At the r²SCAN+rVV10 level, the band of the rock of CH3 bonded to N (mixed with the antisymmetric N-C stretch of CH3 bonded to N; the 3rd highest in wavenumber of 4 such; 2 modes per cell) at the reacting site after the step SiMe3(NMe2) → SiMe3* + NMe2* on Mo(110) with 0.5 ML O in threefold hollows, (2×1) (cell area 1.1 nm²) (remark: not checked against measurements; the product may have lower forms) shows an infrared band strength per cell for out-of-plane polarisation of 0.3 km/mol.

At the r²SCAN+rVV10 level, the band of the torsion of CH3 bonded to Si (mixed with the motion of the slab's own bonds; the higher in wavenumber of 2 such; one mode per cell) at the reacting site after the step SiMe3Cl → SiMe3* + Cl* on pristine α-Al₂O₃(0001) (cell area 1.4 nm²) (remark: not checked against measurements; other bonds also changed, which the equation doesn't show; the product may have lower forms; less sure, as it couples to atoms that were held) shows an infrared band strength per cell for out-of-plane polarisation of 16 km/mol.

According to DFT (PBEsol), the band of the Al-O stretch of OH bonded to Al (mixed with the bend of OH bonded to Al; motion of the slab's own bonds; the higher in wavenumber of 2 such; 2 modes per cell) on AlN(0001), with OH on three in four of the top Al atoms and H2O on the rest (1.0 nm² cell) (remark: not checked against measurements; the slab has an unscreened polarization field; rough, from few k-points) has an infrared band strength per cell, summed over the two in-plane axes of 210 km/mol.

At the DFT (PBEsol) level, the band of the antisymmetric C-H stretch of CH3 bonded to O (6 modes per cell) at the reacting site after the step Si-H* + Hf(OMe)4 → Si-Hf(OMe)3* + MeOH on H-passivated Si(100)-2×1 surface made up of H–Si–Si–H dimers (cell area 1.2 nm²) (remark: not checked against measurements; the product may have lower forms; rough, from few k-points) shows an infrared band strength per cell, summed over the two in-plane axes of 110 km/mol.

At the rev-vdW-DF2 level, the band of the C-C stretch of CH bonded to two C and Hf (the lower in wavenumber of 2 such; one mode per cell) at the reacting site after the step N-H* + HfCp(NMe2)3 → N-Hf(C5H5)(NMe2)2* + HNMe2 on β-Si3N4(0001) with 6.0 NH2 and 6.0 NH per nm² (1.5 nm² cell) (remark: not checked against measurements; the product may have lower forms) shows an infrared band strength per cell for out-of-plane polarisation of 0.1 km/mol.

At the DFT (PBEsol) level, the band of the bend of OH bonded to Si (mixed with the Si-O stretch of OH bonded to Si; motion of the slab's own bonds; one mode per cell) at the reacting site before the step O-SiMe3* + SiH(NMe2)3 → O-SiH(NMe2)2* + SiMe3(NMe2) (earlier: SiMe3(NMe2) binds at O-H and loses NMe2 as HNMe2) on α-cristobalite SiO₂(101) surface with 4.9 single silanol groups per nm² (cell area 1.6 nm²) (remark: not checked against measurements; rough, from few k-points) shows an infrared band strength per cell, summed over the two in-plane axes of 82 km/mol.

At the DFT (PBEsol) level, the band of the rock of CH3 bonded to Si (the highest in wavenumber of 3 such; 2 modes per cell) at the reacting site before the step O-H* + O-SiMe2(NMe2)* → (O)2SiMe2* + HNMe2 (earlier: SiMe2(NMe2)2 binds at O-H and loses NMe2 as HNMe2) on a-InGaZnO₄ with 6.9 surface OH sites per nm² (cell area 1.2 nm²) (remark: not checked against measurements; one small patch, and a learned potential made the glass) shows an infrared band strength per cell for out-of-plane polarisation of 1.9 km/mol.

At the rev-vdW-DF2 level, the band of the W-O stretch of O bonded to Mo and three W (mixed with the Mo-O stretch of O bonded to Mo and three W; the 2nd highest in wavenumber of 3 such; 2 modes per cell) at the reacting site after the step MoO2Cl* → MoO2* + Cl* (earlier: MoO2Cl2 dissociates at its bond to Cl) on pristine W(110) slab (cell area 1.1 nm²) (remark: not checked against measurements; other bonds also changed, which the equation doesn't show; the product may have lower forms) shows an infrared band strength per cell for out-of-plane polarisation of 0.6 km/mol.